Simulation summary

Within DFT (r2SCAN), Si (P6₃/mmc, hexagonal) (hexagonal-diamond structure, in tension along [10-10], other stresses relaxed) is found to have an E (small strain) of 183 GPa.
Within collision-limit rate theory on ωB97M-V//ωB97X-D3(BJ), the gas-phase protolysis ScCp2Cl + N2H4 → Sc(NH2NH)Cp2 + HCl (remark: this method missed its lab check on rates; no saddle was found, and the real rate may be far lower) is found to have a log10 of an upper limit on the rate constant (cm³ molecule⁻¹ s⁻¹) at 100 °C in the high-pressure limit of -22.9, a log10 of an upper limit on the rate constant (cm³ molecule⁻¹ s⁻¹) at 200 °C in the high-pressure limit of -20.3, a log10 of an upper limit on the rate constant (cm³ molecule⁻¹ s⁻¹) at 300 °C in the high-pressure limit of -18.6 and a log10 of an upper limit on the rate constant (cm³ molecule⁻¹ s⁻¹) at 400 °C in the high-pressure limit of -17.3.